Calculated properties

- single H adatom on the Cu(111) surface: r2SCAN+rVV10 shortest adatom–Cu bond length at the global-minimum site 1.73 Å, Δz from the clean surface's topmost atom, at the most stable binding site 0.99 Å, Bader charge in the ground-state adsorption site -0.30 e, magnitude of the adatom's Hirshfeld magnetic moment (spin only) at the lowest-energy site 0.00 Bohr magnetons, E_hcp − E_fcc 0.001 eV
- gas-phase reaction W(NMe2)6 + H2O → W(NMe2)5(OH) + HNMe2: transition-state theory on ωB97M(2)//PBE0-D3(BJ) (remark: not checked against measurements; the barrier from the reactants' complex may be much higher) lg(k′/s⁻¹) at 200 °C and 100 Pa coreactant partial pressure, pseudo-first-order -19.7, lg(k′/s⁻¹) at 300 °C and 100 Pa coreactant partial pressure, pseudo-first-order -15.9, lg(k′/s⁻¹) at 400 °C and 100 Pa coreactant partial pressure, pseudo-first-order -13.2
- the gas-phase dissociation BMe2(NEt2)⁺ → BMe(NEt2) + CH3⁺: ωB97M-V//ωB97X-D3(BJ) (remark: not checked against measurements) 0 K dissociation energy 5.97 eV
- gaseous HfCl3(acac), name: (acetylacetonato)trichlorohafnium: binary-encounter-Bethe (BEB) theory on Hartree-Fock orbitals with an ωB97M-V threshold (remark: not checked against measurements; Hartree-Fock's electronic state may differ from DFT's) total electron-impact ionization cross section at 10 eV 0.0302 Å², total electron-impact ionization cross section at 12 eV 0.369 Å², total electron-impact ionization cross section at 15 eV 2.67 Å², total electron-impact ionization cross section at 20 eV 8.05 Å², total electron-impact ionization cross section at 30 eV 16.2 Å², total electron-impact ionization cross section at 50 eV 23.4 Å²
- MoO(CH3)Cl2(a) → MoOCl2(a) + CH3(a) on the molybdenum (110) surface: r2SCAN+rVV10//rev-vdW-DF2 (remark: the same calculation in rev-vdW-DF2 missed its lab check; a bond is so stretched that an adsorbate may be little more than its pieces; the barrier may be far too high, as the path may not begin at the reactant's lowest pose; further bonds break past the saddle) forward barrier Ea,fwd, referenced to the adsorbed reactant 0.28 eV
- amorphous Ga-Zn oxide (Ga:Zn = 1:2), O atom (bonded to 1 Ga and 3 Zn; 2.85 Å from the defect) (the higher in coupling of 2 such) at an O vacancy holding two H (charge +2; as one H on metal and a hydroxyl; the missing O was bonded to 2 Ga and 1 Zn; nearest metals Ga at 1.8 Å, Ga at 1.9 Å, Zn at 2.3 Å, Zn at 2.7 Å and Zn at 3.6 Å): HSE06 on r2SCAN geometries (remark: such values missed their lab check; a learned potential made the glass) oxygen-17 quadrupolar coupling C_Q 3.81 MHz
- the gas-phase dissociative ionization e⁻ + NbI4 → NbI3 + I⁺ + 2 e⁻: B2GP-PLYP-D3(BJ)//ωB97X-D3(BJ) (remark: not checked against measurements; includes a large, rough spin-orbit shift) thermodynamic threshold (T = 0 K) 13.40 eV
- zinc blende InP in F-43m, cubic, substitutional platinum on the indium site (PtIn), q = -1, defect density 1×10²⁰ cm⁻³, without phonon-carrier scattering: r2SCAN + T-matrix and Boltzmann transport (remark: this method missed its lab check on dopants that give free carriers; the defect's scattering is probably a little low; rough, as its electronic state depends on the k-points) lattice thermal conductivity κL at 200 K 26.6 W/m-K, lattice thermal conductivity κL at 400 K 15.7 W/m-K, lattice thermal conductivity κL at 600 K 11.3 W/m-K
- the reaction CpH* → (Cp)* + H* on Rh(211): harmonic transition-state theory on optB88-vdW//rev-vdW-DF2 (remark: the same calculation in rev-vdW-DF2 missed its lab check on barriers) log₁₀ of the forward rate constant kf (s⁻¹) at 200 °C 7.2, log₁₀ of the forward rate constant kf (s⁻¹) at 300 °C 8.2, log₁₀ of the forward rate constant kf (s⁻¹) at 400 °C 8.9, common logarithm of the rate constant of the back reaction in s⁻¹ per site, at 300 °C and unit coverages 4.9, log10 γ at 300 °C, γ = reaction probability per gas-surface collision 0.0
- BAs in F-43m, twin lamella three spacings thick on (111), both faces together: HSE06 on r2SCAN geometries (remark: not checked against measurements) fault energy per unit area 29.7 mJ/m²
- oxygen vacancy near the Al2O3/Al0.25Ga0.75N(0001) interface, 1.1 Å into amorphous Al2O3 from interface 2 (N face, (000-1), of Al0.25Ga0.75N): TASK (remark: one site in one model; shallow levels aren't counted; a nearby site is lower; a lower state of another sort isn't counted; the defect moves or rebonds away from this site; a lower structure may be missing) stable charge state q at EF = EV (Al0.25Ga0.75N) 2 e, thermodynamically stable charge state at EF = E_CBM in Al0.25Ga0.75N -1 e
- adsorbate-free monoclinic HfO2(-111), one impact of a neutral 15 eV Ar atom, incident along the normal, aimed at a point 0.1 Å from the highest Hf atom, on a line that passes 1.69 Å from O at the top and 0.10 Å from Hf 0.9 Å below the top, slab at 0 K, depths below the host's highest atom, negative above it: r2SCAN molecular dynamics (remark: one trajectory, not a mean) projectile KE after 51.3 fs 6.54 eV, projectile KE after 62.6 fs 7.24 eV, projectile KE after 73.5 fs 7.31 eV
- InGaZnO4 in the amorphous state, O atom (bonded to 1 In and 2 Ga at 1.89 to 2.08 Å), no defects, quench #2: HSE06 on r2SCAN geometries (remark: such values missed their lab check; a learned potential made the glass) oxygen-17 quadrupolar coupling C_Q 5.39 MHz
- gaseous CoH(CO)2, name: dicarbonylhydridocobalt: r2SCAN-D4//ωB97X-D3(BJ) (remark: not checked against measurements; the double hybrid and the other functionals disagree) EA_ad 1.73 eV, vertical detachment energy of the anion 2.39 eV
- amorphous porous organosilicate (SiCOH) with a 2:3 molar ratio of methyl groups to silicon (Si27C18O45H54 structural model), reaction Si-O + NH3 → Si-NH2 + H-O of one molecule with one Si-O bond, a single typical 1.62 Å bond between the attacked Si (bound to 3 O, 1 C) and the leaving O (bound to 2 Si, bond angle 152°): rev-vdW-DF2 on r2SCAN+rVV10 geometries (remark: not checked against measurements; the glass is a bond-switching model) energy of the pre-reaction complex relative to the gas-phase molecule and the bare glass -0.36 eV
- cyclo-CH(CH2CH3)CH2CH2CH2CH2_ads at the Ni(111) surface: optB88-vdW//rev-vdW-DF2 (remark: the same calculation in rev-vdW-DF2 missed its lab check) binding energy to the surface (negative if bound) -0.88 eV, formation energy relative to CH4(g) and H2(g) 3.77 eV
- β-Ga2O3 (C2/m) with In on 8.33% of the Ga sites (3.2×10²¹ cm⁻³), periodic array of neutral dopants, site beside 6 O, at the undoped r2SCAN lattice, no spin-orbit coupling: TASK on r2SCAN geometries (remark: not checked against measurements) cell volume times rms matrix element of the dopant potential between conduction states separated by 0.87 Å⁻¹ and lying 1.74 eV from the band edge 19 eV Å³
- NH2/H-terminated AlN(10-10) (one NH2 per surface Al, one H per surface N), reaction N-AlMe2* + N → N-AlMe(CH2)* + NH (hydrogen abstraction by a radical; following N-H* + AlMe3 → N-AlMe2* + CH4; the grafted Al is bonded to one N and one NH2 of the surface), simulation cell of area 0.93 nm²: HSE06-D3(BJ)//r2SCAN+rVV10 (remark: not checked against measurements) ΔE from infinitely separated reactants to infinitely separated products 0.65 eV, ΔE_rxn from separated reactants to products still adsorbed on the surface 0.53 eV, desorption energy of the gaseous byproduct 0.13 eV
- protonolysis reaction GeH4(g) + HCl(g) → GeH3Cl(g) + H2(g): CCSD(T)//ωB97X-D3(BJ) enthalpy of reaction at 298 K -50.7 kJ/mol
- reaction of HF with GeF3–OSiH3 (model compound for oxidized SiGe) that cleaves the Ge–O linkage in aqueous solution, 3 additional explicit water molecules, 1 M etchant, associative mechanism: ωB97M-V/SMD//B3LYP-D4 (remark: this method missed its lab check) electronic energy of the pre-reaction complex with respect to the separated reactants -19.4 kJ/mol, electronic energy of intermediate 1 (adduct) referenced to the infinitely separated reactants -72.0 kJ/mol, electronic energy of the second transition state relative to the separated reactants (Ge-F forms and H transfer) -64.5 kJ/mol, relative electronic energy of the second intermediate (adduct, separated reactants set to zero) -116.7 kJ/mol, electronic energy of the third transition state (hydrogen transfer) with respect to the separated reactants -116.7 kJ/mol, Eel(INT3, adduct) − Eel(separated reactants) -120.7 kJ/mol
- gaseous TiCl3(NMe2), name: trichloro(dimethylamido)titanium: ωB97X-D3(BJ) vibrational zero-point energy 2.369 eV
- gaseous Ta(SiCl3)Cl4, name: tetrachloro(trichlorosilyl)tantalum: ωB97M-V//ωB97X-D3(BJ) contribution of tantalum 5d atomic orbitals to the molecular orbital holding the excess electron in the rearranged anion 71 %, contribution of chlorine 3p atomic orbitals to the molecular orbital holding the excess electron in the rearranged anion 23 %, share of the molecular orbital holding the rearranged anion's excess electron that falls outside the free atoms' occupied shells 6 %, r.m.s. radius of the captured electron's orbital in the anion after structural rearrangement 1.7 Å
- bare Si(100), with buckled dimers (p(2×2)) versus dried amorphous SiO2, with strained, exposed Si and 1.4 free OH per nm², initial uptake of B2H6 with no inhibitor, precursor at 10 Pa: transition-state theory on rev-vdW-DF2//r2SCAN+rVV10 (no better than guessing on published processes) (remark: this method missed its lab check on sticking probabilities; first steps on ideal surfaces, not a film's selectivity; one patch of a glass that a learned potential made; the limits are for a further step that takes 1 s or no time; the slab has a lower form; this approach missed its lab check on selectivity; uptake on bare Si may be too low) lower limit of log10 of the uptake-rate selectivity for bare Si over dried SiO2 at 400 °C 0.5, lower limit of log10 of the uptake-rate selectivity for bare Si over dried SiO2 at 500 °C -1.2, lower limit of log10 of the uptake-rate selectivity for bare Si over dried SiO2 at 600 °C -2.6, upper bound on log10 of the uptake rate ratio of bare Si to dried SiO2 at 400 °C 5.0, upper bound on log10 of the uptake rate ratio of bare Si to dried SiO2 at 500 °C 6.1, upper bound on log10 of the uptake rate ratio of bare Si to dried SiO2 at 600 °C 5.8
- La,Ta-codoped polar orthorhombic ZrO2 (Pca2₁) with 6.25% La and 6.25% Ta on the cation sites, no applied stress, Zr28La2Ta2O64 quasirandom supercell (one configuration), homogeneous reversal via polar-spacer layer interchange: DFT-LDA (remark: not checked against measurements) barrier height for polarization switching 26.9 meV per formula unit, reaction energy of polarization switching, E_final − E_initial, without dopant rearrangement -3.0 meV per formula unit, switched charge density along c divided by two (Ps) 54.5 μC/cm²